DFT results

formula & case & theory & remark & result \\
\hline
atomic H adsorbed on Ru(10-15) precovered with 1.8 dmpd per nm² & 1.69 nm² cell, dmpd: 2,4-dimethylpentadienyl & RPBE//rev-vdW-DF2 & the same calculation in rev-vdW-DF2 missed its lab check on clean surfaces & ΔEf (vs. H₂(g)) -0.58 eV \\
SiH₂Cl adsorbed on silicon-terminated IrSi(011) (lattice axes b < a < c) with a precoverage of 7.6 Si per nm² & slab cell with a surface area of 1.57 nm² & optB88-vdW//rev-vdW-DF2 & the same calculation in rev-vdW-DF2 missed its lab check on clean surfaces & formation energy relative to SiH₄(g), HCl(g) and H₂(g) -1.65 eV; shift in adsorption energy vs. the clean surface (positive if weaker) 0.67 eV \\
CH₂NH₂ adsorbed on the Al-terminated Ni₂Al₃(101̄1) surface & - & rev-vdW-DF2 & this method missed its lab check & formation energy relative to CH₄(g), NH₃(g) and H₂(g) -0.31 eV \\
CH₃O adsorbed on F-precovered Rh(111) with 9.9 F atoms per nm² & slab cell with a surface area of 1.01 nm² & rev-vdW-DF2 & this method missed its lab check on clean surfaces & formation energy relative to CH₄(g), H₂O(g) and H₂(g) 0.66 eV; shift in adsorption energy vs. the clean surface (positive if weaker) -0.18 eV \\
CH3O adsorbed on Ir(211) precovered with 1.8 CH2CHCH2 per nm² & 1.09 nm² cell & rev-vdW-DF2 & this method missed its lab check on clean surfaces & formation energy relative to CH₄(g), H₂O(g) and H₂(g) 0.41 eV; shift in adsorption energy vs. the clean surface (positive if weaker) 0.15 eV \\
SiCH₂CHCH₂* on NiSi(010) (Ni/Si termination, cell with b < a < c) & - & r2SCAN+rVV10//rev-vdW-DF2 & the same calculation in rev-vdW-DF2 missed its lab check & formation energy relative to CH₄(g), SiH₄(g) and H₂(g) 1.25 eV \\
an O vacancy near the interface of SiO2 on the polar faces of 4H-SiC (model 3) & 2.3 Å into the amorphous SiO2 from interface 2, the C face, (000-1), of 4H-SiC against SiO2, at a site bonded to 2 Si, Fermi level at the VBM of 4H-SiC, against O2 molecules & HSE06 & one site in one model; not checked against measurements & defect formation energy in charge state +2 5.91 eV; defect formation energy in charge state +1 6.01 eV; defect formation energy in charge state 0 5.30 eV \\